Computed values

Task: estimate the transition-state theory on rev-vdW-DF2//r2SCAN+rVV10 result for the reaction [C2H3O2]* + HfCp2Cl2 → Cl* + [C2H3O2]Hf(C5H5)2Cl* (HfCp2Cl2 = dichlorobis(cyclopentadienyl)hafnium) at a full inhibitor layer of acetic acid (bound by AcOH → C2H3O2* + ½ H2; 7.6 per nm²) on Ru(0001) (clean surface) (1.57 nm² cell, gas at 10 Pa) (remark: not checked against measurements; from a constrained structure, not a true saddle; with estimated vibrations).
Answer: Arrhenius activation energy of the surface reaction starting from the adsorbed state at 250 °C 3.87 eV, log k (base 10, k in s⁻¹) for the surface reaction from the adsorbed state at 250 °C -25.7 and log10 of the reaction probability at 250 °C -40.6

Task: estimate the DD-PBE0 result for interstitial O in amorphous In-Ga-Zn oxide (In:Ga:Zn = 2:1:2) (at a site where it rests at charge 0 as a peroxide ion, with O bonded to Zn at 1.94 Å, Zn at 1.95 Å, and O bonded to Ga at 1.90 Å, Zn at 2.10 Å) (remark: a learned potential made the glass; not checked against measurements, and a related check on crystals missed; a single hole may be bound too weakly; one site in one model).
Answer: (0/-) defect level below the bottom of the conduction band 0.38 eV, (-/2-) defect level below the bottom of the conduction band 1.66 eV, acceptor ionization energy (0/-) 2.72 eV and (-/2-) defect level above the top of the valence band 1.44 eV

Q: What does PBEsol give for wurtzite AlN with 16.7% Zn and 16.7% Si on the cation sublattice ((0001) film at -3% biaxial strain, one quasi-random Al32Zn8Si8N48 cell, single domain) (remark: not checked against measurements)?
A: The second-order elastic constant C11 is 411 GPa, the second-order elastic constant C12 is 175 GPa, the second-order elastic constant C13 is 115 GPa, the second-order elastic constant C33 is 440 GPa and the second-order elastic constant C44 is 90 GPa.

Task: estimate the B3LYP-D4/C-PCM result for the first intermediate for Ge-O bond breaking with aqueous HF2⁻ as the etching species (GeO2 represented by the Ge(OH)F2-OGe(OH)3 cluster) (3 further explicit waters, etchant at 1 mol/L, associative path; at this point: adduct).
Answer: Ge–O_LG distance (LG: leaving group) 1.799 angstrom

Task: estimate the rev-vdW-DF2 result for an Au adatom on bare AlN(10-10) (remark: the same calculation in r2SCAN+rVV10 missed its lab check on barriers).
Answer: hopping barrier along the easiest diffusion direction 0.369 eV and surface migration energy by the hopping mechanism, second easiest direction 0.698 eV

Task: estimate the PBEsol result for the polar Pca2₁ phase of Hf0.5Zr0.5O2 with 6.25 cat.% Y and 6.25 cat.% Ta (stress-free, one quasi-random Hf14Zr14Y2Ta2O64 cell).
Answer: average low-frequency dielectric constant at constant strain 24.8, κ along the long axis a (static, fixed strain) 21.8, static dielectric constant along b at fixed strain 27.5 and εcc(0) at fixed strain, c being the polar axis 25.0

Q: What does harmonic transition-state theory on rev-vdW-DF2 give for the reaction Al(iPr-amd)(CH3)* → Al(iPr-amd)* + CH3* on Al/Ni-terminated NiAl(110) (iPr-amd: N,N'-diisopropylacetamidinate) (remark: this method missed its lab check on barriers)?
A: The log10 of the forward rate coefficient in s⁻¹ at 200 °C is 6.3, the log10 of the forward rate coefficient in s⁻¹ at 300 °C is 7.6, the log10 of the forward rate coefficient in s⁻¹ at 400 °C is 8.5 and the log10(k_rev/s⁻¹) at 300 °C, per site at unit coverages is 9.8.

Task: estimate the transition-state theory on rev-vdW-DF2//r2SCAN+rVV10 result for the reaction O-H* + Ru(tmm)(CO)3 → O-Ru(CO)3(tmm·H)* (Ru(tmm)(CO)3 = tricarbonyl(trimethylenemethane)ruthenium) on amorphous HfO2 with 6.7 OH per 100 Å² of surface (1.19 nm² cell, gas at 10 Pa) (remark: this method missed its lab check on sticking probabilities; one patch of a glass that a learned potential made; the product can fall back, so it assumes a further step that takes 1 s).
Answer: log10 of the site-normalized net reaction rate in s⁻¹ at 150 °C, with competing channels neglected -11.1, log10 of the site-normalized net reaction rate in s⁻¹ at 250 °C, with competing channels neglected -11.7, log10 of the site-normalized net reaction rate in s⁻¹ at 350 °C, with competing channels neglected -12.2 and log10 of the site-normalized net reaction rate in s⁻¹ at 450 °C, with competing channels neglected -12.5

Q: What does LAK on r2SCAN geometries give for an O atom (neighbours Ga at 1.85 Å (which has 4 O), Ga at 1.90 Å (4 O), In at 2.20 Å (4 O); 2.97 Å from the defect) at an O vacancy (charge +1; the missing O was bonded to 1 In and 3 Zn; nearest metals Zn at 1.9 Å, Zn at 2.0 Å, In at 2.2 Å, Zn at 2.4 Å and Ga at 3.4 Å) in amorphous InGaZnO4 (remark: a learned potential made the glass; it may ionize in a larger cell; this form is never the stable one in HSE06)?
A: The integrated s spin density within the atom's PAW sphere is 0.012 electrons and the α minus β p-electron population in the atom's PAW sphere is 0.057 electrons.

Task: estimate the HSE06 result for a near-interface V_As at the cation-terminated In0.5Ga0.5As(001)/Al2O3 interface (7.9 Å into the In0.5Ga0.5As from interface 2, the lower cation-terminated (001) face of In0.5Ga0.5As against Al2O3, at a site bonded to 2 Ga + 2 In) (remark: one site in one model; one charge is only metastable; the defect moves or rebonds away from this site; includes a wider rearrangement of the stack; not converged with the cell's size; this method missed its lab check).
Answer: vertical trap level above EV of In0.5Ga0.5As, charge state -2 → -3 1.19 eV, lattice relaxation energy following the vertical -2 → -3 transition 0.21 eV, vertical trap level above EV of In0.5Ga0.5As, charge state -3 → -2 0.78 eV, lattice relaxation energy following the vertical -3 → -2 transition 0.21 eV and ΔQ between the relaxed geometries of charge states -2 and -3 5.0 amu^½ Å

Q: What does r2SCAN give for an O atom (bonded to 3 Ga at 1.86 to 1.92 Å) in non-crystalline In–Ga–Zn oxide with [In]:[Ga]:[Zn] = 1:4:1 (defect-free, quenched sample 2) (remark: such values missed their lab check; a learned potential made the glass)?
A: The C_Q(¹⁷O) is 5.58 MHz and the quadrupolar asymmetry parameter ηQ is 0.32.

Task: estimate the r2SCAN result for Cu_{i} migration in bixbyite In2O3 [Ia-3] (path: the lowest for long-range travel, charge +1) (remark: not checked against measurements).
Answer: Em 0.39 eV, volume of migration, defined as +∂Em/∂p -0.7 Å³, strain derivative of the migration barrier for biaxial strain in the (001) plane (tensile positive), minimum over orientations -2 meV/%, strain derivative of the migration barrier for biaxial strain in the (001) plane (tensile positive), maximum over orientations 22 meV/%, smallest signed change in migration barrier per unit tensile strain over all orientations, uniaxial stress along [110] -20 meV/% and largest (most positive) strain coefficient of the migration energy among orientations, under uniaxial tension along [110] 34 meV/%